r2SCAN+D3(BJ)-ATM run on Ba2Sr2SbBr5 (Immm, no. 71) finished: reciprocal of the direction-averaged inverse hole effective mass = 0.648 m_0, highest Γ-point phonon frequency of the simulation cell = 145.7 cm^-1
r2SCAN run on ordered SrI0.5Br1.5 (P-4m2, no. 115) finished: reciprocal of the direction-averaged inverse hole effective mass = 0.821 m_0